ceria (ceric oxide) (Fm-3m), rhodium-for-cerium substitution; r2SCAN (remark: this charge state isn't settled); Bader charge of the Rh atom in charge state +7 1.93 e; Bader charge of the Rh atom in charge state +6 1.98 e